Compound & System & Method & Remark & Zn 2p3/2 core ionization energy (relative to the vacuum level of the surface with no adsorbate, calibrated using one experimental peak) [eV] \\
\hline
hydroxylated wz-ZnO(0001) (5.6 μ-OH nm⁻²) & surface Zn atom (bonded to 4 O; 1.2 Å below the adsorbate-free surface's top heavy atom; one of 3 alike) beside the adsorbed product of the step O-H* + GaEt3 → O-GaEt2* + C2H6, adsorbate coverage of 0.92 per nm² & PBEsol ΔSCF on r2SCAN+rVV10 geometries & its lab check passed, but had no case like this; the slab has an unscreened polarization field; the slab's own field lowers the top's lines by roughly 0.2 eV against the substrate's; its calibration, in a metal, may not carry over; the product may have lower forms & 1024.57 \\
pristine am-InGaZnO4 surface & surface Zn atom (bonded to 3 O, and to O of the adsorbate; 1.5 Å below the adsorbate-free surface's top heavy atom) beside intact adsorbed AlMe2(OiPr), adsorbate coverage of 0.86 per nm² & r2SCAN ΔSCF on r2SCAN+rVV10 geometries & its lab check passed, but had no case like this; one small patch, and a learned potential made the glass; its calibration, in a metal, may not carry over & 1027.25 \\